Computed values

Compound  Space group  System  Method  Remark  Result
BaLiBi  P63/mmc  +3.6% shear strain between [0001] and [1-100]  DFT-r2SCAN  -  harmonic average of the effective mass of holes over crystal directions 0.202 m0; energy relative to the unstrained structure 3.354 meV per atom; shear stress σs 0.895 GPa
Na2ScBiSe2S2  P2/m  under biaxial strain of +1% in the (001) plane  vdW-DF-cx  -  harmonic average of the effective mass of holes over crystal directions 0.416 m0; energy relative to the unstrained structure 1.330 meV per atom; average of the two in-plane principal stresses (tension taken as positive) 1.009 GPa
LiScZr2O6  R3  -  vdW-DF  doubtful  harmonic average of the effective mass of holes over crystal directions 2.923 m0
α-KrF2  I4/mmm  at 4 GPa  HSE06+D3  doubtful  harmonic average of the effective mass of holes over crystal directions 2.162 m0
HgZn4S3Se2  Imm2  -  DFT-PBEsol  -  harmonic average of the effective mass of holes over crystal directions 0.245 m0
high-pressure orthorhombic FeP4  -  -  DFT-PBEsol  doubtful  harmonic average of the effective mass of holes over crystal directions 0.604 m0
C4H21NO6  P2_1/m  -  optB88-vdW  doubtful  harmonic average of the effective mass of holes over crystal directions 4.366 m0
MgSiO3 ilmenite  -  -  AK13  doubtful  harmonic average of the effective mass of holes over crystal directions 2.845 m0
Mg2Al2Se5  P-3m1  +3% [1-100]/[0001] shear strain  r2SCAN+D3(BJ)  -  harmonic average of the effective mass of holes over crystal directions 0.758 m0; energy relative to the unstrained structure 0.733 meV per atom; shear stress σs 0.301 GPa
Mo3WO12  Cm  under biaxial strain of +3% in the (001) plane  rev-vdW-DF2  doubtful  harmonic average of the effective mass of holes over crystal directions 1.952 m0
C13H12N2O2  P-1  +0.8% biaxial strain in the (001) plane  r2SCAN+D4  -  harmonic average of the effective mass of holes over crystal directions 4.478 m0; energy relative to the unstrained structure 0.031 meV per atom; average of the two in-plane principal stresses (tension taken as positive) 0.049 GPa
Cd3STe2  Imm2  -  DFT-PBEsol  -  harmonic average of the effective mass of holes over crystal directions 0.145 m0
La2Zr2O7 pyrochlore  -  under biaxial strain of +1% in the (001) plane  HLE16  doubtful  harmonic average of the effective mass of holes over crystal directions 0.971 m0
Sr4BaO5  I4/m  -  MVS  doubtful  harmonic average of the effective mass of holes over crystal directions 0.918 m0
C5FeSe5  C2/c  -  r2SCAN+rVV10  -  harmonic average of the effective mass of holes over crystal directions 1.168 m0
Mg3S2Te  Immm  -  r2SCAN-L  -  harmonic average of the effective mass of holes over crystal directions 0.459 m0